Simulation summary

reaction Rh(cod)(Cp)* → Rh(cod)* + (Cp)* on Rh(111) precovered with 3.8 NH per nm², 1.57 nm² cell, cod: 1,5-cyclooctadiene by rev-vdW-DF2 (remark: this method missed its lab check on clean surfaces' barriers; only an estimate, as no saddle converged) → transition-state energy relative to the adsorbed reactant 0.83 eV
gas-phase reaction Sb(OtBu)3 + H2O → Sb(OH)(OtBu)2 + tBuOH by ωB97M(2)//PBE0-D3(BJ) (remark: not checked against measurements) → enthalpy change of the reaction at 298 K 3.3 kJ mol⁻¹
reaction Rh(CH3CH(CH2)CH3)F* → RhF* + CH3CH(CH2)CH3* on Al/Rh-terminated RhAl(110) by rev-vdW-DF2 (remark: this method puts whole depositions too far uphill) → reaction energy for separately adsorbed reactants and products 0.65 eV
wurtzite AlN (space group #186), aluminum-site vacancy, net spin 2 μB at charge +1 and 3 μB at charge 0 by HSE06 hybrid DFT (remark: may be a broken-symmetry spin state; such values missed their lab check) → luminescence band width at 0 K for capture of an electron by the defect with charge +1 0.44 eV, emission FWHM at 0 K for hole capture in charge state 0 0.44 eV